Computed values

formula	symmetry	case	method	result
ordered MoS1.5Se0.5	#8	ultrathin sheet, 4 layers	PBE+D3(BJ)	mean nearest-neighbour (NN) spacing 2.419 Å; z_max − z_min of the atomic positions 21.82 Å; average interlayer distance d 6.176 Å
ordered Cd0.5Zn0.5O(11-20) surface	#156	13.5 Å film	DFT (PBEsol)	mean nearest-neighbour (NN) spacing 1.989 Å; distance between the top and bottom atomic planes of the slab 12.28 Å; shortest interatomic contact 1.861 Å
PdF4	I41md	(110) surface, 9.3 Å film	DFT (PBEsol)	mean nearest-neighbour (NN) spacing 1.892 Å; distance between the top and bottom atomic planes of the slab 8.937 Å; shortest interatomic contact 1.847 Å
NiAl4(110) surface	#87	8.6 Å film	DFT (PBEsol)	mean nearest-neighbour (NN) spacing 2.451 Å; distance between the top and bottom atomic planes of the slab 7.670 Å; shortest interatomic contact 2.428 Å
In2Ga2AlP5(11-20) surface	#160	4.0 Å film	DFT (PBEsol)	mean nearest-neighbour (NN) spacing 2.333 Å; distance between the top and bottom atomic planes of the slab 2.686 Å; shortest interatomic contact 2.283 Å
CsZrBr3	P63/mmc	(10-10) surface, 6.9 Å film	DFT (PBEsol)	mean nearest-neighbour (NN) spacing 2.922 Å; distance between the top and bottom atomic planes of the slab 4.720 Å; shortest interatomic contact 2.761 Å
GeSi4C(010) surface	#44	3.6 Å film	DFT-LDA	mean nearest-neighbour (NN) spacing 2.192 Å; distance between the top and bottom atomic planes of the slab 2.747 Å; shortest interatomic contact 1.920 Å
CoCuSn2(10-10) surface	#164	3.4 Å film	DFT (PBEsol)	mean nearest-neighbour (NN) spacing 2.503 Å; distance between the top and bottom atomic planes of the slab 1.908 Å; shortest interatomic contact 2.498 Å
ordered Cd0.5Hg0.5Te	-	thin (11-20)-oriented layer, about 7 Å thick ({110} on the underlying cubic axes), with Se for the outermost Te	DFT (PBE)	mean nearest-neighbour (NN) spacing 2.717 Å; z_max − z_min of the atomic positions 4.636 Å; first-neighbor distance from a substitutional site to the film's host atoms 2.678 Å
zirconium(IV) carbide	-	thin (001)-oriented layer, about 9 Å thick, with Nb for the outermost Zr	DFT (PBE)	mean nearest-neighbour (NN) spacing 2.178 Å; z_max − z_min of the atomic positions 6.891 Å; first-neighbor distance from a substitutional site to the film's host atoms 2.037 Å
ordered Hf0.5Zr0.5C(10-10) surface	#166	3.8 Å film	DFT (PBE)	mean nearest-neighbour (NN) spacing 2.172 Å; distance between the top and bottom atomic planes of the slab 2.330 Å; shortest interatomic contact 2.146 Å
ZrSnSSe3	Cm	sheet, 1 layer	PBE+D3(BJ)	mean nearest-neighbour (NN) spacing 2.621 Å; z_max − z_min of the atomic positions 3.289 Å; unit cell dimension a 3.700 Å; cell parameter along the b axis 6.642 Å
boron nitride	#187	ultrathin sheet, 4 layers	rev-vdW-DF2	mean nearest-neighbour (NN) spacing 1.450 Å; z_max − z_min of the atomic positions 9.795 Å; average interlayer distance d 3.265 Å
ordered W0.5Mo0.5Si2	-	thin (010)-oriented layer, about 8 Å thick ({001} on the underlying tetragonal axes), with Al for the outermost Si	DFT (PBEsol)	mean nearest-neighbour (NN) spacing 2.587 Å; z_max − z_min of the atomic positions 6.588 Å; first-neighbor distance from a substitutional site to the film's host atoms 2.622 Å
lithium metaniobate	-	thin (10-11)-oriented layer, about 9 Å thick, with Se for the outermost O	DFT (PBE)	mean nearest-neighbour (NN) spacing 1.966 Å; z_max − z_min of the atomic positions 9.578 Å; first-neighbor distance from a substitutional site to the film's host atoms 2.362 Å
HfZrZn	-	thin (110)-oriented layer, about 9 Å thick, with Ag for the outermost Zn	DFT (PBEsol)	mean nearest-neighbour (NN) spacing 2.836 Å; z_max − z_min of the atomic positions 6.855 Å; first-neighbor distance from a substitutional site to the film's host atoms 2.811 Å
ordered PtS0.5Se1.5	#8	ultrathin sheet, 2 layers	r2SCAN+D3(BJ)	mean nearest-neighbour (NN) spacing 2.453 Å; z_max − z_min of the atomic positions 8.086 Å; average interlayer distance d 5.372 Å
epsilon-cobalt monosilicide(001) surface	-	13.2 Å film	r2SCAN meta-GGA	mean nearest-neighbour (NN) spacing 2.291 Å; distance between the top and bottom atomic planes of the slab 11.66 Å; shortest interatomic contact 2.267 Å
tantalum(IV) telluride	#194	ultrathin sheet, 2 layers	PBE+D3(BJ)	mean nearest-neighbour (NN) spacing 2.788 Å; z_max − z_min of the atomic positions 10.33 Å; average interlayer distance d 6.631 Å
TiGeSi	C2/c	(001) surface, 10.9 Å film	DFT (PBE)	mean nearest-neighbour (NN) spacing 2.568 Å; distance between the top and bottom atomic planes of the slab 9.156 Å; shortest interatomic contact 2.478 Å
W3Ge2Si4(100) surface	#12	16.0 Å film	DFT (PBE)	mean nearest-neighbour (NN) spacing 2.608 Å; distance between the top and bottom atomic planes of the slab 15.13 Å; shortest interatomic contact 2.520 Å
ZrTaN2	C2/m	(010) surface, 4.6 Å film	DFT (PBEsol)	mean nearest-neighbour (NN) spacing 2.064 Å; distance between the top and bottom atomic planes of the slab 3.007 Å; shortest interatomic contact 1.985 Å
ordered Ta0.5Nb0.5N(110) surface	#36	8.2 Å film	r2SCAN meta-GGA	mean nearest-neighbour (NN) spacing 2.115 Å; distance between the top and bottom atomic planes of the slab 7.130 Å; shortest interatomic contact 1.975 Å
NaO3Cl	P21/m	(001) surface, 12.4 Å film	DFT (PBEsol)	mean nearest-neighbour (NN) spacing 1.700 Å; distance between the top and bottom atomic planes of the slab 11.42 Å; shortest interatomic contact 1.480 Å